Task: estimate the HSE result for the Zr2IrP(010) surface (space group P21/m) (d_slab = 3.8 Å).
Answer: calculated Eg 0.00 eV

Q: What does GGA-PBEsol give for Zr2MoSi6 (space group C222)?
A: The calculated Eg is 0.00 eV.